First-principles data

compound & symmetry & method & remark & result \\
\hline
rhombohedral Ca$_3$PoO$_6$ & R$\bar{3}$ & DFT (r2SCAN) & - & electron self-trapping energy 0.57 eV; depth of the self-trapped electron's level 1.58 eV; self-trapping energy of an electron on a metal or metalloid 0.57 eV \\
tetragonal vanadium(V) oxide & P4$_1$22 & DFT (r2SCAN) & - & electron self-trapping energy 0.14 eV; depth of the self-trapped electron's level 0.61 eV \\
trigonal Ti$_2$GeO$_6$ & P321 & DFT (r2SCAN) & - & electron self-trapping energy 0.11 eV; depth of the self-trapped electron's level 0.75 eV \\
Li3VO4 & Pmn21 & DFT (r2SCAN) & - & electron self-trapping energy 0.94 eV; depth of the self-trapped electron's level 1.98 eV; depth of the level of an electron self-trapped on V 1.98 eV \\
monoclinic (CO$_2$)(TeF$_6$) & P2/m & r²SCAN+rVV10 & - & electron self-trapping energy 0.97 eV; depth of the self-trapped electron's level 2.28 eV \\
rhombohedral CsTi$_2$(PO$_4$)$_3$ & R$\bar{3}$c & DFT (r2SCAN) & - & electron self-trapping energy 0.68 eV; depth of the self-trapped electron's level 1.56 eV \\
monoclinic hafnium titanate & C2/c & DFT (r2SCAN) & - & electron self-trapping energy 0.54 eV; depth of the self-trapped electron's level 1.35 eV; self-trapping energy of an electron on a metal or metalloid 0.54 eV \\
RbNaLiTlF6 & P21 & DFT (r2SCAN) & - & electron self-trapping energy 1.47 eV; depth of the self-trapped electron's level 3.24 eV; self-trapping energy of an electron on a metal or metalloid 1.47 eV \\
In2WO6 & P321 & DFT (r2SCAN) & - & electron self-trapping energy 0.29 eV; depth of the self-trapped electron's level 0.89 eV \\
orthorhombic KVO$_3$·H$_2$O & Pnma & DFT (r2SCAN) & - & electron self-trapping energy 0.98 eV; depth of the self-trapped electron's level 2.14 eV; depth of the level of an electron self-trapped on V 2.14 eV \\
monazite-type bismuth(III) phosphate & - & DFT (r2SCAN) & - & electron self-trapping energy 0.55 eV; depth of the self-trapped electron's level 1.90 eV; self-trapping energy of an electron on a metal or metalloid 0.55 eV \\
tetragonal tricadmium silicate & P4/nmm & DFT (r2SCAN) & no self-trapped carrier was found & electron self-trapping energy 0.00 eV \\
monoclinic Cs$_4$NaSnWO$_3$F$_9$ & P2$_1$/m & DFT (r2SCAN) & - & electron self-trapping energy 1.71 eV; depth of the self-trapped electron's level 3.79 eV; self-trapping energy of an electron on a metal or metalloid 1.71 eV \\
orthorhombic LaTiClF$_6$ & Pnma & DFT (r2SCAN) & - & electron self-trapping energy 1.34 eV; depth of the self-trapped electron's level 2.73 eV; self-trapping energy of an electron on a metal or metalloid 1.34 eV \\
monoclinic thorium pyrophosphate & P2$_1$ & DFT (r2SCAN) & - & electron self-trapping energy 1.29 eV; depth of the self-trapped electron's level 2.60 eV; depth of the level of an electron self-trapped on Th 2.60 eV \\
orthorhombic Tl$_3$InTiGeO$_{10}$ & Pmc2$_1$ & DFT (r2SCAN) & no self-trapped carrier was found & electron self-trapping energy 0.00 eV \\
tetragonal Ba$_2$AgReO$_6$ (barium silver rhenium oxide) & I4/m & DFT (r2SCAN) & - & electron self-trapping energy 0.47 eV; depth of the self-trapped electron's level 1.15 eV \\
trigonal BiAlTeO$_6$ & P312 & DFT (r2SCAN) & - & electron self-trapping energy 0.79 eV; depth of the self-trapped electron's level 2.16 eV; self-trapping energy of an electron on a metal or metalloid 0.79 eV \\
Bi2Mo3O12 & Pba2 & DFT (r2SCAN) & - & electron self-trapping energy 0.83 eV; depth of the self-trapped electron's level 1.96 eV; self-trapping energy of an electron on a metal or metalloid 0.83 eV \\
orthorhombic RbAlTiO$_4$ (rubidium aluminum titanium oxide) & Pna2$_1$ & r²SCAN+rVV10 & - & electron self-trapping energy 1.13 eV; depth of the self-trapped electron's level 2.42 eV; depth of the level of an electron self-trapped on Ti 2.42 eV \\
triclinic MgAl$_2$Si$_{10}$O$_{24}$ & P1 & DFT (r2SCAN) & - & electron self-trapping energy 1.00 eV; depth of the self-trapped electron's level 2.93 eV; depth of the level of an electron self-trapped on Mg 2.93 eV \\
orthorhombic NbVO$_5$ (niobium vanadium oxide) & Pnma & DFT (r2SCAN) & - & electron self-trapping energy 0.04 eV; depth of the self-trapped electron's level 0.54 eV \\
triclinic Ba$_2$SrTi$_3$O$_9$ (barium strontium titanium oxide) & P$\bar{1}$ & DFT (r2SCAN) & - & electron self-trapping energy 0.70 eV; depth of the self-trapped electron's level 1.84 eV; depth of the level of an electron self-trapped on Ti 1.84 eV \\
tetragonal YBi$_2$O$_4$I & P4/mmm & r²SCAN+rVV10 & no self-trapped carrier was found & electron self-trapping energy 0.00 eV \\